{"formula": "monoclinic Ag8Cu2Mn", "sg": "No. 12", "xc": "MACE-MPA-0 (machine-learned potential)", "E_f [eV atom⁻¹]": 0.1}
{"formula": "trigonal C6HfTa5", "sg": "No. 164", "case": "neutral Hf vacancy, periodic cell with 48 atoms", "xc": "HSE06 hybrid DFT", "near-Fermi-level density of states (DOS, window half-width ≈ 0.4 eV) [states/eV per atom]": 0.242}
{"formula": "AlGd", "case": "(110)-cut slab, t ≈ 8 Å, outermost Al atoms replaced with Mg", "xc": "r2SCAN meta-GGA", "magnetization M [μB/atom]": 4.1}
{"formula": "tetragonal NbTa2(100)", "sg": "No. 139", "case": "thickness t = 9.8 Å", "xc": "r²SCAN+SOC", "near-Fermi-level density of states (DOS, window half-width ≈ 0.2 eV) [states/eV per atom]": 0.824}
{"formula": "monoclinic AgPd3Te(010)", "sg": "No. 11", "case": "thickness t = 9.4 Å", "xc": "r2SCAN meta-GGA", "avg. NN distance rNN [Å]": 2.659, "film thickness t from the outermost nuclear positions [Å]": 7.706, "shortest interatomic distance [Å]": 2.567}
{"formula": "monoclinic AsCdGeP", "sg": "No. 9", "xc": "HSE06 hybrid DFT", "a-axis length [Å]": 8.307, "unit cell dimension b [Å]": 8.306, "cell length c [Å]": 6.874, "crystallographic density Dx [g cm⁻³]": 5.066, "avg. NN distance rNN [Å]": 2.420, "average distance from Ge to its 4 nearest neighbors [Å]": 2.389}
{"formula": "YScIn2N4", "sg": "P21/m", "xc": "SevenNet-l3i5 (machine-learned potential)", "remark": "without LO-TO splitting", "highest-frequency Γ mode without LO–TO splitting [cm⁻¹]": 549}
{"formula": "WRh2Co", "case": "(100) film, about 8 Å thick ({0001} on the underlying hexagonal axes), with Ir for the outermost Co", "xc": "DFT-LDA", "remark": "doubtful", "WF [eV]": 5.4}
{"formula": "hexagonal Cu2Ta(11-20)", "sg": "No. 191", "case": "thickness t = 4.2 Å", "xc": "rev-vdW-DF2", "remark": "doubtful: it includes the strain energy of another functional's geometry", "γ_surf [J m⁻²]": 2.2}
{"formula": "rh-In2O3(0001)", "case": "thickness t = 9.7 Å", "xc": "LAK", "electron affinity [eV]": 4.4, "lab value": "In2O3 (Ia-3): electron affinity 4.5 eV"}
{"formula": "cubic AlMn2W(110)", "sg": "No. 225", "case": "thickness t = 6.2 Å", "xc": "DFT (PBEsol)", "near-Fermi-level density of states (DOS, window half-width ≈ 0.2 eV) [states/eV per atom]": 0.856, "electron spin polarization in an energy window around EF [%]": -21.21, "maximum atom-resolved spin moment [Bohr magnetons]": 1.927}
{"formula": "Sb2Te3", "sg": "P-3m1", "case": "sheet, 2 layers", "xc": "rVV10", "electron affinity [eV]": 4.6}
{"formula": "orthorhombic Ca3N3Ta(001)", "sg": "No. 63", "case": "thickness t = 7.6 Å", "xc": "HISS", "electron affinity [eV]": 2.8}
{"formula": "PdGeBi", "sg": "C2/m", "case": "(100) surface, 13.1 Å film", "xc": "HSE06 hybrid DFT", "remark": "doubtful: it includes the strain energy of another functional's geometry", "γ_surf [J m⁻²]": 0.5}
{"formula": "tetragonal AuPd5Sr8", "sg": "No. 82", "case": "neutral antisite Au on the Pd sublattice (site 2 of 2), periodic cell with 28 atoms", "xc": "rev-vdW-DF2", "near-Fermi-level density of states (DOS, window half-width ≈ 0.4 eV) [states/eV per atom]": 0.490}
{"formula": "VIr3", "sg": "Pm-3m", "case": "Nb substituting for V, 1 in 8", "xc": "r2SCAN meta-GGA", "substitution energy [eV]": -0.4}
{"formula": "NaCuHf2Se5", "sg": "P21/m", "case": "Zn substituting for Cu, 1 in 4", "xc": "TM", "remark": "doubtful: it includes the strain energy of another functional's geometry", "substitution energy [eV]": 0.2}
{"formula": "orthorhombic Au3Sc3SnZn2", "sg": "No. 38", "xc": "r2SCAN meta-GGA", "E_f [eV atom⁻¹]": -0.7}
{"formula": "Zn3In2Ge3N8", "sg": "Cmm2", "case": "neutral Ge interstitial, 32-atom cell", "xc": "DFT (PBEsol)", "near-Fermi-level density of states (DOS, window half-width ≈ 0.4 eV) [states/eV per atom]": 0.134}
{"formula": "monoclinic FeMn3Ni3Pt", "sg": "No. 6", "xc": "PET-OMat-S (machine-learned potential)", "remark": "doubtful: the cell and its end members may not have kept one structure", "E_mix (ref. FePtNi6 and FePtMn6, both P-6m2) [meV/atom]": 30.54}
{"formula": "tetragonal Cu2I4Zn", "sg": "No. 111", "case": "neutral Zn vacancy, pure-element reservoirs, 28-atom supercell", "xc": "r²SCAN+D3(BJ)", "remark": "doubtful: it includes the strain energy of another functional's geometry", "E_f [eV]": 1.9}
{"formula": "tetragonal Au3Pd4Sn(100)", "sg": "No. 139", "case": "thickness t = 10.4 Å", "xc": "r2SCAN meta-GGA", "WF [eV]": 4.8}
{"formula": "TiPdAu2", "sg": "Pmmn", "xc": "EAM (force field)", "average volume per atom [Å3/atom]": 17}
{"formula": "tetragonal AsCs2F5", "sg": "No. 107", "xc": "r2SCAN meta-GGA", "remark": "doubtful", "harmonic average of the effective mass of holes over crystal directions [m_0]": 8.028}